Task: estimate the r2SCAN result for interstitial Zn in B3 Mo5 (space group No. 140) (remark: with one B atom pushed out of its site, with the framework broken).
Answer: Zn binding energy (one added atom) -3.17 eV

Task: estimate the PBEsol result for interstitial Zn in Pd5Si (space group C2/m) (remark: with one Pd atom pushed out of its site).
Answer: Zn binding energy (one added atom) -0.66 eV, insertion voltage for a single Zn atom -0.33 V and effective volume of one added zinc atom 20.6 Å3

Q: What does r2SCAN give for interstitial Zn in Ta6CN2 (space group P-31m)?
A: The Zn binding energy (one added atom) is -4.70 eV, the insertion voltage for a single Zn atom is -2.35 V, the effective volume of one added zinc atom is 12.2 Å3 and the difference in total cell magnetic moment (with minus without one interstitial Zn atom) is 0.00 μB.

Task: estimate the r2SCAN result for interstitial Zn in C7 Y4 (space group No. 14).
Answer: Zn binding energy (one added atom) -2.43 eV, insertion voltage for a single Zn atom -1.21 V, effective volume of one added zinc atom 14.2 Å3 and difference in total cell magnetic moment (with minus without one interstitial Zn atom) 0.00 μB

Q: What does r2SCAN give for interstitial Zn in gallium nitride?
A: The Zn binding energy (one added atom) is -7.28 eV, the insertion voltage for a single Zn atom is -3.64 V, the effective volume of one added zinc atom is 20.2 Å3 and the difference in total cell magnetic moment (with minus without one interstitial Zn atom) is 0.00 μB.

Q: What does r2SCAN give for interstitial Zn in hexagonal gadolinium indate (remark: with the framework broken)?
A: The Zn binding energy (one added atom) is -3.05 eV.

Q: What does r2SCAN give for interstitial Zn in cassiterite (tin dioxide)?
A: The Zn binding energy (one added atom) is -2.47 eV, the insertion voltage for a single Zn atom is -1.24 V, the effective volume of one added zinc atom is 25.2 Å3 and the difference in total cell magnetic moment (with minus without one interstitial Zn atom) is 0.00 μB.

Q: What does r2SCAN give for interstitial Zn in Ge1 Pt1 Y2 (space group No. 11)?
A: The Zn binding energy (one added atom) is -1.24 eV, the insertion voltage for a single Zn atom is -0.62 V, the effective volume of one added zinc atom is 14.1 Å3 and the difference in total cell magnetic moment (with minus without one interstitial Zn atom) is 0.00 μB.

Task: estimate the r2SCAN result for interstitial Zn in As1 Fe1 N1 Th1 (space group No. 129) (remark: with the framework broken).
Answer: Zn binding energy (one added atom) -2.68 eV

Task: estimate the r2SCAN result for interstitial Zn in NiRuS4 (space group P21/c) (remark: with the framework broken).
Answer: Zn binding energy (one added atom) -1.67 eV

Task: estimate the r2SCAN result for interstitial Zn in C2 Hf2 Nb1 (space group No. 15).
Answer: Zn binding energy (one added atom) -2.03 eV, insertion voltage for a single Zn atom -1.01 V, effective volume of one added zinc atom 13.0 Å3 and difference in total cell magnetic moment (with minus without one interstitial Zn atom) 0.00 μB

Q: What does r2SCAN give for interstitial Zn in NiAs-type AlP (space group P63/mmc)?
A: The Zn binding energy (one added atom) is -1.29 eV, the insertion voltage for a single Zn atom is -0.64 V, the effective volume of one added zinc atom is 21.9 Å3 and the difference in total cell magnetic moment (with minus without one interstitial Zn atom) is 0.00 μB.